DFT results

At the r2SCAN+U level, TlSr2MnO5 in P4/mmm shows an average Bader charge of Tl of 1.37 e, an average Bader charge of Sr of 1.60 e, an average Bader charge of Mn of 1.82 e and an average Bader charge of O of -1.28 e.
According to r²SCAN, monoclinic zirconium titanium palladium arsenide ZrTi2Pd4As4 in Pm has an average Bader charge of Zr of 1.66 e, an average Bader charge of Ti of 1.48 e, an average Bader charge of Pd of -0.43 e and an average Bader charge of As of -0.72 e.
According to r²SCAN, Ti2Rh2Sn in P4/mbm has an average Bader charge of Ti of 1.46 e, an average Bader charge of Rh of -1.38 e and an average Bader charge of Sn of -0.15 e.
At the r²SCAN level, hexagonal Ru-Ir compound RuIr in P-6m2 shows an average Bader charge of Ru of 0.20 e and an average Bader charge of Ir of -0.20 e.
According to r²SCAN, hexagonal zinc indium oxide Zn2In2O5 in P63/mmc has an average Bader charge of Zn of 1.29 e, an average Bader charge of In of 1.94 e and an average Bader charge of O of -1.29 e.
At the r²SCAN level, tetragonal Ba-Rh-Zn compound BaRhZn in P4/nmm shows an average Bader charge of Ba of 1.06 e, an average Bader charge of Rh of -0.82 e and an average Bader charge of Zn of -0.24 e.
At the r2SCAN+rVV10 level, trigonal Cs3H2I in P-3m1 shows an average Bader charge of Cs of 0.78 e, an average Bader charge of H of -0.77 e and an average Bader charge of I of -0.80 e.
According to r2SCAN+U, MnGeF4 in Pmn21 has an average Bader charge of Mn of 1.66 e, an average Bader charge of Ge of 1.53 e and an average Bader charge of F of -0.80 e.
At the r2SCAN+rVV10 level, trigonal barium lead cadmium bromide BaPbCdBr6 in P-31c shows an average Bader charge of Ba of 1.59 e, an average Bader charge of Pb of 1.22 e, an average Bader charge of Cd of 1.11 e and an average Bader charge of Br of -0.65 e.
According to r2SCAN+rVV10, trigonal tin telluride SnTe2 in P-3m1 has an average Bader charge of Sn of 0.86 e and an average Bader charge of Te of -0.43 e.
At the r²SCAN level, monoclinic Pd-In-Sn compound Pd8In2Sn in C2/m shows an average Bader charge of Pd of -0.30 e, an average Bader charge of In of 0.77 e and an average Bader charge of Sn of 0.82 e.
According to r2SCAN+rVV10, monoclinic rubidium beryllium indium iodide RbBeInI4 in P21/m has an average Bader charge of Rb of 0.84 e, an average Bader charge of Be of 1.62 e, an average Bader charge of In of 0.67 e and an average Bader charge of I of -0.78 e.
At the r2SCAN+rVV10 level, CuMgInTe3 in Cm shows an average Bader charge of Cu of 0.23 e, an average Bader charge of Mg of 1.59 e, an average Bader charge of In of 0.81 e and an average Bader charge of Te of -0.88 e.
According to r²SCAN, orthorhombic Sr-In compound Sr3In5 in Cmcm has an average Bader charge of Sr of 1.33 e and an average Bader charge of In of -0.80 e.
At the r2SCAN+U level, triclinic silver bismuth copper fluoride Ag2BiCuF8 in P-1 shows an average Bader charge of Ag of 1.07 e, an average Bader charge of Bi of 2.29 e, an average Bader charge of Cu of 1.41 e and an average Bader charge of F of -0.73 e.
According to r²SCAN, orthorhombic sodium tantalum nitride NaTa3N5 in Cmcm has an average Bader charge of Na of 0.85 e, an average Bader charge of Ta of 2.53 e and an average Bader charge of N of -1.69 e.